First-principles data

CuBi₂F₈ (C2/m) by PBEsol → highest spin magnetic moment among all atomic sites 0.716 μ_B
PdNiF₆ (R3̄), applied [0001]–[112̄0] shear of +1.5% by r2SCAN → highest spin magnetic moment among all atomic sites 1.702 μ_B, strain energy 0.488 meV per atom, shear stress 0.896 GPa
TiAgF₆ (P1̄), under biaxial strain of +1.5% in the (001) plane, other dimensions fixed by HISS → highest spin magnetic moment among all atomic sites 0.768 μ_B, strain energy 0.489 meV per atom, mean biaxial stress (tension positive) 0.192 GPa
MnAlF₅ (Immm), +2.4% biaxial strain parallel to (100) by r2SCAN → highest spin magnetic moment among all atomic sites 4.427 μ_B, strain energy 9.845 meV per atom, mean biaxial stress (tension positive) 5.168 GPa [measured: unstrained MnAlF5 (phase not stated): ordered moment 4.05 μB (for Mn, 1.2 K)]
Pb₂Fe₂OS₂F₂ (I4/mmm) by r²SCAN+rVV10 → highest spin magnetic moment among all atomic sites 3.532 μ_B
NaLi₂MoF₆ (R3̄), uniaxial strain ε = -3% along [0001] by LC-ωPBE → highest spin magnetic moment among all atomic sites 2.023 μ_B, strain energy 2.651 meV per atom, longitudinal stress in uniaxial tension (+) or compression (−) -2.201 GPa
K4CuP2S8 (P-1) by HSE06 → highest spin magnetic moment among all atomic sites 0.447 μ_B
ScNiAs (F4̄3m), fixed ScPdAs cell by SCAN → highest spin magnetic moment among all atomic sites 0.000 μ_B
VSnS₂Se₂ (P3̄m1), -2% biaxial strain parallel to (0001) by HSEsol → highest spin magnetic moment among all atomic sites 1.399 μ_B
CuSiO₃ (Pmma), uniaxial strain ε = -1.5% along [010] by LDA+U (remark: not the ground state) → highest spin magnetic moment among all atomic sites 0.695 μ_B
Mn2SnS4 (Cmmm), +1.5% shear strain between [010] and [100] by AM05 → highest spin magnetic moment among all atomic sites 4.184 μ_B
K₂InCoO₄ (Cm) by LDA+U → highest spin magnetic moment among all atomic sites 1.895 μ_B
FeIr₇ (Fm3̄m), 5 GPa by LDA (remark: not the ground state) → highest spin magnetic moment among all atomic sites 0.000 μ_B, spin polarisation of the electronic states near the Fermi level 23.91 %
AgCuAsO4 (I-4), +1.5% shear strain between [100] and [001] by rev-vdW-DF2 → highest spin magnetic moment among all atomic sites 0.534 μ_B
VClBr₃ (Pmn2₁), 2 GPa by HSE06+D3(BJ) → highest spin magnetic moment among all atomic sites 0.954 μ_B
CoFeO₃ (R3c), fixed TiFeO₃ cell by MS1 → highest spin magnetic moment among all atomic sites 3.976 μ_B